SG4 predicts that Sn5CdTe6 (space group C2/m) (+3% uniaxial strain along [010]) has a strain energy E_s of 3.489 meV/atom and a σ (uniaxial, tension positive) of 1.295 GPa.
PET-OMat-S (machine-learned potential) gives FeCoPtNi (space group P2/m) (-1% biaxial strain in the (100) plane) a strain energy E_s of 3.175 meV/atom and an average in-plane normal stress (+ tensile, − compressive) of -4.135 GPa.
rigid-ion Morse (force field) gives Mg2SiGeO6 (space group P1) (+1.5% uniaxial strain along [001], other dimensions held) (remark: doubtful: it relaxed to a cell whose proportions differ from the given one's by over 8%) a strain energy E_s of 1.620 meV/atom and a σ (uniaxial, tension positive) of 3.222 GPa.
MACE-MPA-0 (machine-learned potential) gives Ni6SiGe (space group R-3m) (under uniaxial strain of +1% in the [0001] direction) a strain energy E_s of 0.976 meV/atom and a σ (uniaxial, tension positive) of 2.800 GPa.
SevenNet-0 (machine-learned potential) predicts that Ba2RhPdSn4 (space group Amm2) (+1.5% equibiaxial strain in (100)) has a strain energy E_s of 1.337 meV/atom and an average in-plane normal stress (+ tensile, − compressive) of 0.521 GPa.
r²SCAN+D3(BJ) predicts that C4N5Se3 (space group P-1) (-1% equibiaxial strain in (001)) has a strain energy E_s of 0.458 meV/atom and an average in-plane normal stress (+ tensile, − compressive) of -0.554 GPa.
MACE-MPA-0 (machine-learned potential) gives LaCN2Cl (space group P21/m) (-2.4% biaxial strain in the (001) plane) a strain energy E_s of 13.61 meV/atom and an average in-plane normal stress (+ tensile, − compressive) of -5.784 GPa.
r²SCAN+D3(BJ) predicts that S (space group P21/c) (-3.6% biaxial strain in the (100) plane, other dimensions held) (remark: doubtful) has a strain energy E_s of 7.146 meV/atom.
MACE-MPA-0 (machine-learned potential) gives Cu4SiGeTe6 (space group Cm) (-2.4% (100) biaxial strain, out-of-plane dimension fixed) a strain energy E_s of 11.27 meV/atom and an average in-plane normal stress (+ tensile, − compressive) of -2.909 GPa.
Stillinger-Weber (force field) predicts that HgZn4S2Te3 (space group R3m) (+1% equibiaxial strain in (0001)) has a strain energy E_s of 2.283 meV/atom and an average in-plane normal stress (+ tensile, − compressive) of 1.377 GPa.
WC gives SrCF (space group C2/m) (-4.5% biaxial strain in the (001) plane) a strain energy E_s of 25.33 meV/atom and an average in-plane normal stress (+ tensile, − compressive) of -5.531 GPa.
GFN1-xTB (tight binding) gives SiSn (space group P63mc) (+1% equibiaxial strain in (0001)) a strain energy E_s of 1.995 meV/atom and an average in-plane normal stress (+ tensile, − compressive) of 1.155 GPa.